DFT results

strontium lanthanum silicide (Sr$_{2}$LaSi$_{4}$) (Immm, orthorhombic), (001)-oriented surface by r²SCAN => surface formation energy 0.4 J/m^2
scandium rhodium germanide (ScRh$_{6}$Ge$_{4}$) (P$\bar{6}$m2, hexagonal), (10$\bar{1}$1)-oriented surface by r²SCAN => surface formation energy 1.7 J/m^2
NbRuB (Pmma), (001) surface by r²SCAN => surface formation energy 3.1 J/m^2
Ca3Pb2Ga2SiO12 (I41/acd), (101) surface by r²SCAN => surface formation energy 1.4 J/m^2
copper cadmium gallium sulfide (CuCd$_{2}$GaS$_{4}$) (Cm, monoclinic), (001)-oriented surface by r²SCAN => surface formation energy 0.4 J/m^2
Ti-Co compound Ti$_{4}$Co$_{25}$ (I$\bar{4}$3m, cubic), (110)-oriented surface by r²SCAN => surface formation energy 2.4 J/m^2
As$_{2}$OS$_{2}$ (10$\bar{1}$) (P$\bar{1}$, triclinic) by r2SCAN+D4 => surface formation energy 0.2 J/m^2
Y-Ir compound Y$_{6}$Ir$_{5}$ (Immm, orthorhombic), (011)-oriented surface by r2SCAN+rVV10 => surface formation energy 1.7 J/m^2
Sr5Bi2Sb2 (Cmce), (001) surface by r²SCAN => surface formation energy 0.5 J/m^2
Ca-In-Sn compound Ca$_{3}$In$_{4}$Sn (Cmcm, orthorhombic), (130)-oriented surface by r2SCAN+rVV10 => surface formation energy 0.8 J/m^2
A15 Mo3Ga (Pm-3n), (110) surface by r²SCAN => surface formation energy 2.9 J/m^2
BaTa$_{2}$O$_{6}$ (barium metatantalate) (P$\bar{3}$1m, trigonal), (10$\bar{1}$1)-oriented surface by r²SCAN => surface formation energy 0.7 J/m^2
Ca-Hg compound Ca$_{5}$Hg$_{3}$ (I4/mcm, tetragonal), (103)-oriented surface by r²SCAN => surface formation energy 0.6 J/m^2
Ca5Ga2As6 (Pbam), (041) surface by r2SCAN+rVV10 => surface formation energy 0.9 J/m^2
thallium protactinium oxide (TlPaO$_{3}$) (Pm$\bar{3}$m, cubic), (110)-oriented surface by r²SCAN => surface formation energy 0.9 J/m^2
CuCr2Te4 (Fd-3m), (111) surface by r²SCAN => surface formation energy 0.6 J/m^2